Computed values

[r2SCAN] (110)-oriented In₅La₃O₁₂ surface in Ia3̄d, No. 230: E_vac − E_VBM = 5.80 eV
[r²SCAN+rVV10] BaSrTe2 in P4/mmm, (110) surface: E_vac − E_VBM = 4.54 eV
[r2SCAN] MgS2 in Pa-3, (100) surface: E_vac − E_VBM = 5.83 eV
[r2SCAN] (001)-oriented α-lanthanum metaborate surface: E_vac − E_VBM = 6.53 eV
[r2SCAN] PbO in I41/a, (112) surface: E_vac − E_VBM = 4.93 eV
[r2SCAN] LiCu3AlSbO6 in P312, (11-20) surface: E_vac − E_VBM = 5.12 eV
[r2SCAN] (001)-oriented ThLiNH₂ surface in P4/mmm, No. 123: E_vac − E_VBM = 4.08 eV
[r2SCAN] (101̄)-oriented IrBaO₄ surface in P1̄, No. 2: E_vac − E_VBM = 3.90 eV
[r²SCAN+U+rVV10] Cu₂V₂O₇ (copper(II) pyrovanadate) in C2, No. 5, (001) slab: E_vac − E_VBM = 7.17 eV
[r²SCAN+rVV10] (001)-oriented melilite-type MgBa₂Ge₂O₇ surface: E_vac − E_VBM = 3.51 eV
[r²SCAN+rVV10] NaTeO3F in P21/c, (011) surface: E_vac − E_VBM = 7.26 eV
[r²SCAN+rVV10] Cs2Zr4O9 in R-3m, (0001) surface: E_vac − E_VBM = 4.13 eV
[r2SCAN] 6H-SiC in P63mc, (11-20) surface: E_vac − E_VBM = 5.59 eV; vs measured: SiC (phase not stated): ionisation energy 6.46 eV (p-type; sum of electron affinity and band gap)
[r2SCAN] MnGaO3 in P-1, (001) surface: E_vac − E_VBM = 5.28 eV
[r²SCAN+rVV10] (0001)-oriented Al₂MgTe₄ surface in R3̄m, No. 166: E_vac − E_VBM = 4.66 eV
[r2SCAN] (010)-oriented LiSbO₂ surface in C2/c, No. 15: E_vac − E_VBM = 5.20 eV